Relaxed structures from a DFT study of an O vacancy near the interface of amorphous La2O3 on amorphous SiO2

They can include metastable forms and reference structures, such as a clean host or a free molecule. Learned potentials proposed many of the starting structures, and made any amorphous part.

A reaction's end (H2La36O124Si35), relaxed in r2SCAN:
197
Lattice="11 0 0 0 11 0 0 0 26.0342" pbc="T T T"
Si 1.403 3.857 0.043
La 4.916 10.418 0.082
O 5.757 8.055 0.241
O 0.967 8.161 0.35
La 1.351 0.835 0.488
O 7.419 10.824 0.564
O 9.976 0.429 0.797
La 8.729 2.957 0.766
O 2.763 3.345 0.835
O 0.142 3.254 0.86
La 10.347 6.394 0.875
O 3.019 10.395 1.106
La 2.833 6.997 1.382
O 6.15 3.261 1.528
O 8.811 4.952 2.181
O 5.394 10.54 2.446
La 7.271 8.961 2.47
O 0.935 6.054 2.567
O 9.531 8.265 2.555
La 6.487 5.308 2.795
O 1.311 0.917 2.925
O 8.614 2.02 2.852
O 4.127 5.696 2.927
La 10.063 0.026 3.286
La 2.711 3.805 3.322
La 6.361 1.517 3.427
O 2.732 8.259 3.393
La 3.132 10.584 3.498
O 6.408 7.48 4.038
O 4.079 2.201 4.097
La 9.626 3.88 4.228
La 0.215 7.546 4.188
O 7.928 10.255 4.358
O 6.975 4.038 4.556
O 0.99 3.632 4.884
O 0.354 9.816 4.88
O 10.12 1.62 5.042
La 4.019 7.114 4.968
O 3.559 4.896 5.607
O 10.018 5.782 5.628
O 6.318 1.404 5.766
La 1.232 1.493 5.82
O 2.996 10.686 5.99
O 1.811 7.331 6.081
La 7.395 8.546 6.092
La 5.31 3.45 6.176
La 8.466 0.979 6.484
La 1.416 5.112 6.775
O 5.238 8.173 6.867
La 1.289 9.402 7.059
O 8.733 3.093 7.558
O 10.564 0.099 7.711
O 7.347 10.299 7.672
La 4.824 10.551 7.712
O 1.455 2.778 7.76
La 8.781 5.597 7.753
O 8.847 7.917 7.814
O 6.247 4.942 8.062
O 4.955 2.022 8.289
O 10.887 5.258 8.62
O 2.743 9.951 8.685
O 2.877 5.422 8.871
La 4.816 6.796 9.05
La 10.525 2.841 9.237
La 6.985 2.942 9.235
La 9.28 9.804 9.198
La 3.129 2.963 9.413
O 5.127 9.146 9.804
O 8.832 1.349 10.044
O 8.561 4.492 10.112
La 1.131 6.115 10.468
O 0.107 8.596 10.569
O 1.107 3.72 10.772
O 2.561 1.251 10.95
La 2.783 9.844 10.911
O 6.1 6.601 11.103
O 3.152 7.297 11.191
O 6.431 2.417 11.532
O 8.457 9.829 11.462
O 4.071 3.84 11.575
La 6.31 8.875 11.695
La 8.001 5.379 12.093
La 8.44 1.165 12.243
Si 5.329 3.206 12.408
O 4.803 10.585 12.451
La 1.94 2.628 12.621
O 10.591 6.288 12.639
La 10.232 8.783 12.709
La 4.188 6.121 12.842
O 10.904 1.575 13.031
O 5.982 4.486 13.137
O 1.495 9.811 13.102
O 8.723 3.391 13.257
O 1.839 5.087 13.306
O 4.59 2.126 13.426
O 8.119 7.57 13.382
Si 4.725 0.517 13.742
Si 0.447 5.677 13.879
O 5.603 7.773 13.904
O 9.472 10.752 14.057
O 3.337 0.234 14.543
Si 10.528 0.892 14.466
Si 1.995 10.305 14.541
O 6.111 0.373 14.628
Si 7.061 7.761 14.607
Si 9.298 3.555 14.747
O 10.569 4.592 14.729
O 0.764 6.936 14.947
O 0.852 0.274 15.218
O 9.831 2.121 15.338
O 3.28 6.397 15.416
O 2.351 8.988 15.433
O 7.399 9.174 15.357
O 8.081 4.146 15.67
O 7.238 6.611 15.743
O 5.36 4.806 15.845
Si 2.049 7.454 15.79
Si 6.729 10.531 15.889
Si 6.929 5.118 16.27
Si 4.04 5.421 16.521
O 7.779 0.418 16.758
O 5.46 10.135 16.822
O 3.021 4.254 17
O 2.005 7.425 17.42
O 0.964 2.788 17.791
O 4.384 6.396 17.765
O 6.889 4.987 17.883
Si 8.371 1.178 18.064
O 7.925 2.714 18.125
O 10.001 1.115 18.169
Si 2.367 3.45 18.242
Si 3.312 7.434 18.41
Si 5.278 9.835 18.39
H 9.118 5.136 18.61
O 4 8.872 18.59
O 3.375 2.278 18.715
Si 8.006 4.202 18.806
Si 10.948 2.186 18.903
O 6.659 9.181 18.98
O 5.018 0.25 19.136
O 7.864 0.449 19.416
O 1.939 4.454 19.463
O 9.989 3.307 19.615
Si 3.942 1.226 19.812
O 2.869 6.878 19.841
Si 7.668 9.965 19.992
H 10.468 3.965 20.13
O 0.82 1.73 20.171
O 9.137 9.287 20.207
O 7.517 4.104 20.367
O 2.834 0.238 20.468
Si 2.567 5.47 20.559
O 4.599 2.144 20.98
O 3.927 4.764 21.053
Si 1.444 0.659 21.193
O 0.235 7.947 21.242
Si 10.311 9.273 21.345
O 0.354 10.495 21.285
O 6.853 10.059 21.377
O 1.581 5.829 21.806
Si 4.489 3.494 21.863
Si 7.476 3.826 21.95
O 2.834 8.075 22.244
Si 1.342 7.381 22.295
O 8.045 2.368 22.432
O 5.927 3.882 22.445
O 1.823 1.321 22.612
O 9.54 9.349 22.75
O 8.228 4.996 22.766
Si 6.314 10.073 22.869
O 4.755 9.675 23.058
O 3.558 3.252 23.167
Si 3.873 8.358 23.438
O 6.402 0.552 23.513
Si 7.593 1.639 23.828
Si 2.577 2.099 23.814
O 4.913 7.18 23.792
O 0.835 7.719 23.789
O 7.167 9.028 23.761
Si 8.745 8.682 23.963
O 8.977 7.107 24.06
Si 8.319 5.629 24.256
O 8.82 0.813 24.519
O 1.446 2.902 24.676
O 3.061 8.654 24.825
O 0.979 10.31 24.758
O 3.505 1.3 24.867
O 7.04 2.684 24.895
O 6.846 5.87 24.94
Si 1.356 8.795 24.966
O 9.223 4.85 25.293
Si 5.537 6.796 25.273
O 9.198 9.296 25.383
La 4.93 3.485 25.702
O 1.387 5.431 25.873
Si 8.85 10.827 25.86
O 4.541 5.761 26.002

A reaction's end (H2La36O124Si35), relaxed in HSE06:
197
Lattice="11 0 0 0 11 0 0 0 26.0342" pbc="T T T"
Si 1.347 3.92 0.044
La 4.883 10.43 0.125
O 5.649 8.1 0.248
O 0.956 8.204 0.34
La 1.316 0.906 0.468
O 7.393 10.8 0.644
La 8.695 3.033 0.777
O 0.083 3.252 0.8
O 9.97 0.376 0.858
O 2.689 3.379 0.852
La 10.299 6.489 0.92
O 2.994 10.512 1.115
La 2.79 6.995 1.39
O 6.091 3.292 1.554
O 8.787 4.962 2.208
La 7.244 8.987 2.52
O 5.356 10.56 2.477
O 0.892 6.128 2.594
O 9.484 8.222 2.551
O 8.596 2.059 2.843
La 6.471 5.32 2.82
O 1.288 0.972 2.944
O 4.102 5.7 2.918
La 10.064 0.068 3.302
La 2.725 3.812 3.348
La 6.343 1.537 3.413
O 2.768 8.28 3.374
La 3.081 10.593 3.487
O 6.371 7.481 4.044
O 4.105 2.245 4.108
La 9.594 3.889 4.238
La 0.168 7.555 4.215
O 7.941 10.225 4.374
O 6.981 4.103 4.583
O 0.409 9.826 4.817
O 0.983 3.649 4.881
La 3.996 7.109 4.947
O 10.095 1.639 5.059
O 3.561 4.895 5.601
O 10.001 5.778 5.641
O 6.38 1.458 5.72
La 1.219 1.519 5.791
O 3.001 10.741 5.997
O 1.785 7.323 6.059
La 7.342 8.529 6.101
La 5.333 3.463 6.173
La 8.462 0.967 6.507
La 1.42 5.111 6.763
O 5.195 8.17 6.861
La 1.341 9.421 7.015
O 8.718 3.071 7.589
O 7.318 10.284 7.642
O 1.438 2.756 7.746
La 4.826 10.537 7.718
O 10.554 10.957 7.655
La 8.784 5.572 7.757
O 8.733 7.859 7.819
O 6.265 4.925 8.069
O 4.992 2.015 8.272
O 10.902 5.238 8.609
O 2.786 9.888 8.674
O 2.905 5.398 8.833
La 4.833 6.776 9.047
La 10.533 2.873 9.242
La 9.282 9.723 9.152
La 6.997 2.94 9.252
La 3.144 2.942 9.365
O 5.167 9.123 9.821
O 8.886 1.333 10.013
O 8.576 4.483 10.134
La 1.183 6.094 10.432
O 0.049 8.463 10.485
O 1.162 3.679 10.737
O 2.659 1.215 10.899
La 2.909 9.814 10.885
O 6.145 6.551 11.105
O 3.213 7.251 11.12
O 8.485 9.786 11.407
O 4.186 3.784 11.502
O 6.531 2.376 11.559
La 6.384 8.817 11.692
La 8.034 5.317 12.119
La 8.535 1.113 12.191
Si 5.392 3.147 12.396
O 4.866 10.512 12.427
La 2.014 2.574 12.56
O 10.723 6.238 12.641
La 10.285 8.711 12.627
La 4.272 6.07 12.772
O 0.049 1.422 12.978
O 1.567 9.657 13.04
O 8.887 3.337 13.183
O 6.011 4.413 13.178
O 2.003 5.026 13.209
O 4.616 2.062 13.375
O 8.217 7.554 13.373
Si 4.749 0.458 13.702
Si 0.623 5.592 13.825
O 5.72 7.65 13.879
O 9.522 10.663 13.964
Si 10.619 0.75 14.398
O 3.334 0.183 14.451
Si 2.062 10.161 14.476
O 6.099 0.308 14.617
O 10.795 4.446 14.638
Si 7.16 7.703 14.604
Si 9.49 3.46 14.665
O 1.004 6.78 14.92
O 0.88 0.05 15.181
O 9.965 2.01 15.244
O 2.545 8.863 15.334
O 3.601 6.35 15.442
O 7.354 9.118 15.393
O 8.307 4.082 15.599
O 7.459 6.565 15.727
Si 2.278 7.333 15.738
Si 6.726 10.507 15.89
O 5.727 4.761 16.325
Si 7.349 5.107 16.405
O 7.846 0.397 16.644
Si 4.297 5.432 16.654
O 5.499 10.25 16.912
O 3.124 4.367 17.004
O 2.108 7.323 17.349
O 0.801 3.162 17.755
O 7.916 5.128 17.936
O 4.511 6.454 17.892
Si 8.33 1.17 17.975
O 9.946 1.311 18.1
O 7.696 2.645 18.118
Si 2.297 3.604 18.172
Si 3.34 7.46 18.406
Si 5.159 9.926 18.446
O 3.208 2.312 18.487
O 3.887 8.954 18.497
Si 10.595 2.67 18.758
Si 8.518 3.896 18.863
O 6.461 9.21 19.135
O 4.753 0.282 19.226
O 7.838 0.385 19.292
H 9.504 6.615 19.329
O 2.049 4.548 19.469
O 9.922 5.774 19.532
Si 3.654 1.354 19.7
O 2.858 6.997 19.848
Si 7.566 10.002 20.026
O 0.299 2.296 20.209
O 2.344 0.593 20.26
O 9 9.266 20.269
O 7.952 3.957 20.395
H 10.288 5.864 20.416
Si 2.525 5.607 20.579
O 4.294 2.311 20.837
Si 1.037 1.122 21.071
O 3.847 4.967 21.231
O 0.282 8.309 21.224
O 10.971 10.921 21.188
Si 10.213 9.518 21.348
O 6.832 10.299 21.425
O 1.419 6.027 21.709
Si 4.433 3.585 21.807
Si 7.568 3.775 21.937
O 5.967 3.839 22.154
O 2.823 8.171 22.231
Si 1.303 7.575 22.255
O 1.623 1.641 22.496
O 8.059 2.336 22.529
O 8.188 4.976 22.811
O 9.515 9.499 22.789
Si 6.279 10.16 22.902
O 4.728 9.748 23.05
O 3.638 3.278 23.187
Si 3.84 8.442 23.439
O 6.356 0.587 23.656
Si 2.489 2.226 23.747
O 7.131 9.062 23.718
O 4.852 7.248 23.794
O 0.805 7.829 23.763
Si 7.549 1.679 23.927
O 8.952 7.164 23.929
Si 8.709 8.739 23.936
Si 8.284 5.709 24.249
O 1.425 3.09 24.627
O 8.768 0.885 24.658
O 3.327 1.338 24.801
O 3.023 8.753 24.814
O 0.918 10.376 24.78
O 6.971 2.77 24.93
O 6.825 6.003 24.921
Si 1.322 8.87 24.968
O 9.165 4.982 25.34
Si 5.478 6.85 25.264
O 9.126 9.304 25.387
La 4.838 3.498 25.75
Si 8.817 10.824 25.932
O 1.332 5.498 25.954
O 4.509 5.774 25.968

A reaction's end (H2La36O124Si35), relaxed in HSE06:
197
Lattice="11 0 0 0 11 0 0 0 26.0342" pbc="T T T"
O 4.564 5.748 -0.001
Si 1.317 3.808 0.117
La 4.91 10.412 0.085
O 1.002 8.108 0.248
O 5.668 8.092 0.258
La 1.319 0.776 0.466
O 7.416 10.705 0.576
O 9.963 0.344 0.826
La 8.699 2.967 0.785
O 2.699 3.277 0.858
La 10.325 6.423 0.881
O 0.081 3.22 0.974
O 3.012 10.395 1.092
La 2.805 7.001 1.393
O 6.057 3.286 1.579
O 8.784 4.943 2.185
O 5.379 10.594 2.443
O 9.489 8.223 2.534
La 7.251 8.985 2.51
O 0.898 6.134 2.566
La 6.468 5.321 2.792
O 1.288 0.866 2.926
O 8.578 2.022 2.856
O 4.099 5.7 2.938
La 10.054 0.047 3.305
La 2.733 3.816 3.334
La 6.323 1.557 3.435
O 2.767 8.274 3.381
La 3.121 10.579 3.471
O 6.362 7.491 4.049
O 4.052 2.218 4.133
La 9.613 3.884 4.205
La 0.148 7.548 4.202
O 7.923 10.231 4.379
O 6.958 4.086 4.558
O 0.989 3.657 4.858
O 0.327 9.79 4.862
La 3.992 7.113 4.959
O 10.115 1.643 5.052
O 3.553 4.904 5.619
O 9.997 5.767 5.626
La 1.244 1.535 5.78
O 6.352 1.462 5.752
O 2.975 10.732 5.981
O 1.772 7.335 6.063
La 7.324 8.562 6.103
La 5.331 3.49 6.185
La 8.463 0.988 6.497
La 1.407 5.128 6.757
O 5.176 8.2 6.885
La 1.311 9.43 7.02
O 8.705 3.094 7.587
O 1.436 2.782 7.74
La 8.774 5.599 7.742
O 7.309 10.319 7.652
La 4.807 10.584 7.713
O 10.527 10.986 7.683
O 8.726 7.886 7.809
O 6.251 4.963 8.071
O 4.965 2.056 8.284
O 10.885 5.27 8.604
O 2.757 9.957 8.682
O 2.884 5.455 8.848
La 4.813 6.839 9.059
La 10.526 2.899 9.229
La 9.251 9.756 9.163
La 6.987 2.978 9.253
La 3.13 2.999 9.374
O 5.137 9.208 9.842
O 8.872 1.4 10.033
O 8.553 4.528 10.144
La 1.148 6.144 10.439
O 10.988 8.496 10.508
O 1.131 3.737 10.74
O 2.631 1.285 10.92
La 2.901 9.898 10.89
O 6.126 6.649 11.119
O 3.184 7.315 11.129
O 8.459 9.87 11.431
O 4.138 3.856 11.517
O 6.48 2.418 11.551
La 6.357 8.91 11.719
La 8.025 5.413 12.111
La 8.509 1.21 12.207
Si 5.363 3.22 12.389
O 4.862 10.606 12.48
La 1.985 2.658 12.574
La 10.244 8.797 12.65
O 10.629 6.304 12.653
La 4.247 6.15 12.774
O 10.994 1.559 13.021
O 1.522 9.767 13.035
O 6.005 4.502 13.122
O 1.919 5.123 13.213
O 8.787 3.438 13.276
O 4.593 2.159 13.402
O 8.169 7.669 13.417
Si 4.718 0.557 13.749
Si 0.542 5.684 13.84
O 5.669 7.758 13.92
O 9.471 10.784 13.99
Si 10.57 0.865 14.433
O 3.285 0.284 14.465
Si 2.013 10.261 14.476
Si 7.11 7.827 14.645
O 6.033 0.429 14.714
Si 9.423 3.567 14.74
O 10.728 4.556 14.693
O 0.896 6.901 14.926
O 0.831 0.14 15.191
O 9.931 2.12 15.308
O 2.49 8.948 15.322
O 3.44 6.365 15.38
O 7.325 9.247 15.436
O 8.282 4.202 15.734
Si 2.195 7.425 15.729
O 7.39 6.676 15.769
O 5.598 4.815 15.967
Si 6.696 10.629 15.969
Si 7.155 5.19 16.343
Si 4.213 5.419 16.505
O 7.781 0.576 16.727
O 3.209 4.218 16.915
O 5.489 10.307 17.001
O 2.114 7.416 17.348
O 1.469 2.37 17.727
O 4.489 6.405 17.753
O 10.088 1.143 18.01
Si 8.466 1.224 18.048
O 7.232 5.138 17.966
Si 2.649 3.373 18.174
O 8.062 2.761 18.329
H 10.474 3.599 18.383
Si 3.38 7.414 18.38
Si 5.274 9.866 18.53
Si 0.078 2.301 18.578
O 4.024 8.858 18.607
O 3.832 2.457 18.774
H 9.777 5.486 19.025
Si 7.934 4.192 19.084
O 6.645 9.178 19.09
O 7.971 0.411 19.343
O 2.03 4.391 19.3
O 4.955 0.167 19.435
O 9.25 4.963 19.626
O 2.891 6.814 19.767
Si 3.943 1.311 19.918
Si 7.725 9.978 20.005
O 0.396 2.063 20.164
O 9.154 9.235 20.191
O 2.534 0.603 20.257
O 7.158 3.927 20.489
Si 2.531 5.411 20.464
Si 1.176 0.969 21.075
O 3.856 4.717 21.067
O 0.38 8.111 21.143
O 4.478 2.092 21.235
O 0.206 10.7 21.172
Si 10.353 9.348 21.294
O 6.998 10.225 21.417
O 1.497 5.828 21.65
Si 4.346 3.511 22.001
Si 7.281 3.781 22.094
Si 1.387 7.38 22.185
O 2.921 7.952 22.171
O 1.63 1.516 22.525
O 7.873 2.332 22.548
O 5.758 3.879 22.671
O 9.626 9.33 22.724
O 8.086 4.964 22.819
O 4.818 9.572 22.902
Si 6.363 10.023 22.853
O 3.344 3.383 23.26
Si 3.92 8.303 23.373
O 6.36 0.425 23.665
O 0.891 7.705 23.684
O 7.224 8.927 23.664
Si 2.397 2.152 23.808
O 4.932 7.135 23.815
Si 7.503 1.569 23.941
Si 8.806 8.637 23.901
O 9.057 7.062 23.992
Si 8.318 5.64 24.274
O 8.789 0.803 24.582
O 3.086 8.691 24.719
O 0.968 10.281 24.724
O 3.359 1.306 24.787
O 1.27 2.858 24.754
Si 1.384 8.773 24.876
O 6.93 2.58 25.026
O 6.913 5.984 25.042
O 9.208 4.833 25.3
Si 5.534 6.81 25.31
O 9.206 9.254 25.334
La 4.832 3.468 25.742
Si 8.843 10.758 25.876
O 1.343 5.377 25.951
